DFT results

We ran r2SCAN on LuPtSn (P-62m) and found that its real part of the dielectric constant at a wavelength of 633 nm is 5.6 and its imaginary permittivity ε″ at 633 nm is 21.

We ran r2SCAN on ZrCr₅P₃ (zirconium chromium phosphide) (P2₁/m) and found that its bulk modulus B_0 is 137 GPa.

When Am₂MnSbO₇ (Imma) is calculated with r²SCAN+U, the electron occupation of the 3d subshell per manganese atom is 4.9, the band center ε_3d − E_F of occupied Mn states is -3.83 eV, the electron occupation of the 6d subshell per americium atom is 1.1, the band center ε_6d − E_F of occupied Am states is -4.82 eV, the electron occupation of the 5f subshell per americium atom is 6.2 and the band center ε_5f − E_F of occupied Am states is -1.04 eV.

We ran r2SCAN on LaCu₂In intermetallic (Pmma) and found that its In quadrupolar coupling constant C_Q (absolute value) is 93.5 MHz and its frequency of the uppermost In NQR line is 15.5 MHz.

When CaHBr (Cmcm) is calculated with r²SCAN+rVV10, the enthalpy of formation is -1.53 eV/atom.

When Zn₂SnSe₄ (zinc tin selenide) (I4̄2m) is calculated with r²SCAN+rVV10, the enthalpy of formation is -0.64 eV/atom.

When langasite-type SnGa₅La₃O₁₄ is calculated with r²SCAN+SOC, the valence-band spin-splitting energy is 18 meV, the spin-splitting parameter α of the valence band is 0.09 eV Å and the spin splitting Δ_CB is 0.00 meV.

When TaVGe4 (C2/m) is calculated with r2SCAN, the optical absorption per unit volume of a small spherical particle in water between 400 and 700 nm is 9.1 μm²/μm³ and the optical absorption per unit volume of a small spherical particle in water between 700 and 1350 nm is 4.3 μm²/μm³.